When the (100) surface of InGa7Sb8 (F-43m) (ending in half a plane of Ga over 4 Sb) is calculated with r²SCAN+rVV10, the isotropic surface stress f (tensile positive) is 0.3 N/m.

When a (2 0 -1)-oriented surface of Mo3W8Ta (C2/m) (top layer a half-occupied layer of Ta, then Mo) is calculated with r²SCAN, the isotropic surface stress f (tensile positive) is 2.8 N/m.

We ran r²SCAN+U+rVV10 on the (100) surface of CrF5 (Pbcm) (ending in F over 2 F) and found that its isotropic surface stress f (tensile positive) is 0.0 N/m.

We ran r²SCAN+rVV10 on a (1 1 1)-oriented surface of B1 terbium antimonide (top layer a half-occupied layer of Tb, then Sb) and found that its isotropic surface stress f (tensile positive) is -0.5 N/m.

We ran r²SCAN on a (0 0 1)-oriented surface of Ca5Si4 (C2/m) (top layer a half-occupied layer of Ca, then CaSi) and found that its isotropic surface stress f (tensile positive) is 1.4 N/m.

We ran r²SCAN on a (1 0 0)-oriented surface of AgMgCa (Pnma) (top layer Ca, then Mg) and found that its isotropic surface stress f (tensile positive) is 0.8 N/m.

We ran r²SCAN on a (0 0 1)-oriented surface of GaBa4O (P21/m) (top layer BaO, then Ba) and found that its isotropic surface stress f (tensile positive) is 0.6 N/m.

When a (2 0 -1)-oriented surface of Rh2Zr6N (C2/m) (top layer Zr, then ZrRh) is calculated with r²SCAN, the isotropic surface stress f (tensile positive) is 2.3 N/m.

We ran r²SCAN+rVV10 on a (11-20)-oriented surface of ordered Mg0.5Zn0.5Se (P3m1) (top layer MgZnSe2, then MgZnSe2) and found that its isotropic surface stress f (tensile positive) is 0.4 N/m.

When a (1 1 0)-oriented surface of A15 SnZr3 (top layer a half-occupied layer of Sn, then Zr) is calculated with r²SCAN, the isotropic surface stress f (tensile positive) is 1.8 N/m.

We ran r²SCAN on a (1 0 0)-oriented surface of CoTaGe (Pnma) (top layer Ta, then Co) and found that its isotropic surface stress f (tensile positive) is -1.6 N/m.

When a (1 3 1)-oriented surface of ZnCd5O6 (C2/m) (top layer ZnCd5O6, then ZnCd5O6) is calculated with r²SCAN, the isotropic surface stress f (tensile positive) is 2.4 N/m.

When a (1 0 0)-oriented surface of cubic titanium disulfide (Fd-3m) (top layer TiS2, then TiS2) is calculated with r²SCAN, the isotropic surface stress f (tensile positive) is 0.2 N/m.

We ran r²SCAN on the (102) surface of ZrCuSiAs (P4/nmm) (ending in CuSi over Zr) and found that its isotropic surface stress f (tensile positive) is 0.9 N/m.

We ran r²SCAN on a (1 0 0)-oriented surface of zinc orthotitanate (Zn2TiO4) (P4322) (top layer a half-occupied layer of Zn, then 2 O) and found that its isotropic surface stress f (tensile positive) is 0.4 N/m.

We ran r²SCAN+rVV10 on a (0 0 1)-oriented surface of SnLa6P4 (Cmcm) (top layer a half-occupied layer of LaSn, then La) and found that its isotropic surface stress f (tensile positive) is 0.4 N/m.